Calculated properties

ordered Si₀.₅Ge₀.₅ [Cm] / SevenNet-0 (machine-learned potential) / ΔEf -0.01 eV per atom
ordered Hf₀.₂₅Ti₀.₂₅Zr₀.₅O₂ [I4̄2m] / DFT (r2SCAN) (remark: doubtful: it includes the strain energy of another functional's geometry) / ΔEf -3.64 eV per atom
LaAg₃Si₂ [P6/mmm] / DFT-PBEsol / ΔEf -0.18 eV per atom
Sb2STe2 [R3m] / PBEsol+D3(BJ) / ΔEf -0.18 eV per atom
TiNiSi [F-43m] / PET-OMat-S (machine-learned potential) / ΔEf -0.75 eV per atom
beta-GaS [P63/mmc] / optB86b-vdW (remark: doubtful: it includes the strain energy of another functional's geometry) / ΔEf -0.76 eV per atom; vs lab value: formation enthalpy -50 kcal/mol (298 K)
ZnGe4S5 [I4/mmm] / DFT-PBEsol / ΔEf -0.32 eV per atom
ordered In₀.₅Ga₀.₅As [C2], C2-ordered / PET-OMAD-S (machine-learned potential) / ΔEf -0.24 eV per atom